Simulation summary

orthorhombic TiNi2Cu2 intermetallic in Immm; r2SCAN meta-GGA; Fermi-level DOS projected onto Ti 3d orbitals (per eV per Ti atom) 0.92; Fermi-level DOS projected onto Ni 3d orbitals (per eV per Ni atom) 0.50; Fermi-level DOS projected onto Cu 3d orbitals (per eV per Cu atom) 0.10
hexagonal SmPdPb intermetallic in P-62m; r2SCAN meta-GGA; Fermi-level density of states 0.39 per eV per atom
tetragonal HfTi2SnC (hafnium titanium tin carbide) in P4/mmm; r2SCAN meta-GGA; 11 component of the elastic stiffness tensor in Voigt notation 267 GPa; 12 component of the elastic stiffness tensor in Voigt notation 108 GPa; 13 component of the elastic stiffness tensor in Voigt notation 74.9 GPa; 33 component of the elastic stiffness tensor in Voigt notation 305 GPa; 44 component of the elastic stiffness tensor in Voigt notation 45.1 GPa; 66 component of the elastic stiffness tensor in Voigt notation 99.0 GPa
trigonal silver bismuth selenide (AgBiSe2) in P-3m1; r²SCAN+rVV10; dE_g/dP 11.2 meV/GPa; computed volume deformation potential of the band gap a_V -0.73 eV; computed dE_g^dir/d ln V -0.33 eV; bulk modulus −V(∂P/∂V) 65.2 GPa